{"formula": "GaNNb₂", "sg": "#194", "case": "(112̄0) surface plane, 7.8 Å thick layer", "xc": "optPBE-vdW", "D(E) averaged from about 0.2 eV below to about 0.2 eV above E_F [states/eV per atom]": 0.677}
{"formula": "L12 FeNi₃", "sg": "#221", "case": "substitutional Pt impurity at the Fe site, 1-in-8 replacement", "xc": "PBEsol", "D(E) averaged from about 0.4 eV below to about 0.4 eV above E_F [states/eV per atom]": 0.935, "near-E_F spin polarization [%]": -56.01, "total spin moment m_s of the cell [μB]": 35.1, "largest local spin magnetic moment μ_spin [μB]": 2.920}